Crystal; Space group; Case; Method; Remark; Result
reaction Mo(PhEt)2* → Mo(cyclo[C(CHCH3)CHCHCHCHCH])(PhEt)* + H* on Mo(110) precovered with 4.6 CN per nm²; -; 1.75 nm² cell, PhEt: ethylbenzene; rev-vdW-DF2; this method missed its lab check on clean surfaces' barriers; "activation barrier relative to the adsorbed reactant 0.53 eV; E_a of the reverse step, with the products adsorbed apart as the reference 1.04 eV"
wurtzite AlN; P6_3mc; nearest-neighbor H_i–N_i pair, charge -1, spin 1/2, about Cs symmetry, nucleus: N with 1 H at 1.01 Å and 3 Al at 1.78 to 1.95 Å, part of the defect, 2.0 Å from the atom with the most spin; HSE06; this charge is never the stable one; "isotropic hyperfine parameter A_iso of ¹⁴N 109 MHz; ¹⁴N anisotropic hyperfine constant b (A∥ = a + 2b) 8.95 MHz; e²Qq/h (¹⁴N) 3.64 MHz; asymmetry parameter of the electric-field-gradient (EFG) tensor 0.31; local spin population from Voronoi analysis 0.174 electrons; site-projected net spin of s character (PAW sphere) 0.036 electrons"